Calculated properties

* (100) ZnCu2Sr2O2Se2 surface [I4/mmm, No. 139], 6.0 Å film: r²SCAN+D3(BJ)-ATM ionization potential 3.47 eV
* CsSbCl6 [R-3]: WC theoretical widest gap near the Fermi level 3.197 eV, theoretical gap between filled and empty levels 2.007 eV